Q: What does DFT-HSE06 give for the Al(Zn) defect in Pd9Cu2Zn (space group P4/mmm) (1 in 4)?
A: The energy of substitution is -1.30 eV.

Task: estimate the DFT-r2SCAN result for the As(Al) defect in L21 MnCo2Al (1 in 8).
Answer: energy of substitution -0.03 eV

Task: estimate the PET-MAD-S 1.6 (machine-learned potential) result for the B(Si) defect (site 6 of 11) in SnSi11 (space group Pm) (1 in 22).
Answer: energy of substitution 0.79 eV

Q: What does MACE-MPA-0+D3(BJ) (machine-learned potential) give for Sb substituting for S (site 1 of 8) in HfZr2SnS8 (space group P3m1) (1 in 24)?
A: The energy of substitution is 1.70 eV.

Q: What does MACE-MPA-0 (machine-learned potential) give for the P(Se) defect in 2H-NbSe2 (space group P63/mmc) (1 in 16) (remark: doubtful: it includes the strain energy of another functional's geometry)?
A: The energy of substitution is 1.89 eV.

Q: What does DFT-r2SCAN give for the Te(S) defect in Fr2MgS2 (space group Ibam) (1 in 12)?
A: The energy of substitution is 0.74 eV.

Task: estimate the DFT-HSE06 result for the Fe(Co) defect in MoRuCoAl9 (space group R3) (1 in 4) (remark: doubtful: the cells may be in different spin or electronic states, so their differences needn't come from the stated change).
Answer: energy of substitution -0.25 eV

Task: estimate the r2SCAN+rVV10 result for the Si(P) defect (site 3 of 6) in In3Ga4P6As (space group Imm2) (1 in 12).
Answer: energy of substitution 1.91 eV

Task: estimate the vdW-DF2 result for the Mn(Cu) defect in CuAlTe2 (space group I-42d) (1 in 8) (remark: doubtful: it includes the strain energy of another functional's geometry).
Answer: energy of substitution 0.87 eV

Task: estimate the DFT-PBEsol result for the Cd(In) defect (site 2 of 2) in Y3Sc2In2N7 (space group Imm2) (1 in 4).
Answer: energy of substitution 1.75 eV

Task: estimate the DFT-HSE06 result for the S(O) defect (2-fold site) in BaVO3Cl (space group Pnma) (1 in 24).
Answer: energy of substitution 3.01 eV

Q: What does DFT-r2SCAN give for the In(Ga) defect in V4GaC2 (space group Cmcm) (1 in 6)?
A: The energy of substitution is 1.60 eV.

Task: estimate the r2SCAN+rVV10 result for the Co(Hf) defect (10-fold site) in Hf3Te2 (space group I4/mmm) (1 in 15).
Answer: energy of substitution 1.09 eV

Task: estimate the DFT-HSE06 result for the Zr(Hf) defect in HfNbTi3C5 (space group I4mm) (1 in 5) (remark: doubtful: it includes the strain energy of another functional's geometry).
Answer: energy of substitution 0.22 eV

Task: estimate the DFT-r2SCAN result for the Sb(Hf) defect in Hf2Ge (space group I4/mcm) (1 in 16).
Answer: energy of substitution 2.11 eV

Task: estimate the DFT-r2SCAN result for Sn substituting for Ga in YCu3Ga2 (space group P6/mmm) (1 in 12).
Answer: energy of substitution 0.81 eV

Task: estimate the DFT-PBEsol result for the Si(As) defect in ordered YAs0.25Sb0.75 (space group Cmmm) (1 in 4).
Answer: energy of substitution 1.99 eV

Q: What does r2SCAN+D3(BJ)-ATM+SOC give for the Ge(Ga) defect in Sc2Pt2Ga (space group Immm) (1 in 6) (remark: doubtful: it includes the strain energy of another functional's geometry)?
A: The energy of substitution is 0.28 eV.

Q: What does DFT-PBEsol give for the Ag(Bi) defect in Zr6BiSb (space group Pm-3) (1 in 4)?
A: The energy of substitution is 0.81 eV.

Task: estimate the PET-OMat-S (machine-learned potential) result for the Sn(Al) defect in InGa4AlSb6 (space group Pm) (1 in 4).
Answer: energy of substitution 0.51 eV

Task: estimate the DFT-PBEsol result for the In(Sn) defect (site 5 of 5) in Sn5Ge3Si4 (space group Pm) (1 in 10).
Answer: energy of substitution 0.16 eV

Task: estimate the DFT-r2SCAN result for the Al(Ga) defect (site 1 of 3) in Ca2IrPd3Ga4 (space group C222) (1 in 12).
Answer: energy of substitution -0.18 eV

Task: estimate the DFT-HSE06 result for Ir substituting for In in InGaZnO4 (space group R3m) (1 in 7) (remark: doubtful: it includes the strain energy of another functional's geometry).
Answer: energy of substitution 2.61 eV

Task: estimate the optPBE-vdW result for the Ni(Au) defect (site 2 of 3) in Y2Au4ZnGa3 (space group C222) (1 in 12) (remark: doubtful: it includes the strain energy of another functional's geometry).
Answer: energy of substitution -0.01 eV